Simulation summary

| formula | system | method | remark | Al 2p3/2 core-level shift with respect to the substrate line [eV] |
|---|---|---|---|---|
| am-Al2O3 with a surface OH concentration of 7.2 per nm² | surface Al atom (bonded to 5 O, and to O of the adsorbate; 1.8 Å below the adsorbate-free surface's top heavy atom) beside intact adsorbed Ti(OMe)4, adsorption density 0.90 nm⁻² | HSE06 ΔSCF on r2SCAN+rVV10 geometries | its lab check passed, but had no case like this; one small patch, and a learned potential made the glass; the surface is metastable, as it has a lower form | 0.81 |